We ran r2SCAN, averaged at 300 K, over all directions on Rb<sub>2</sub>KAlF<sub>6</sub> (space group #225) and found that its average hole effective mass is 11.09 m_e. When CdSbSe2Cl (space group C2/m) is calculated with r2SCAN+rVV10, without spin-orbit coupling, averaged at 300 K, over all directions, the average hole effective mass is 0.854 m_e.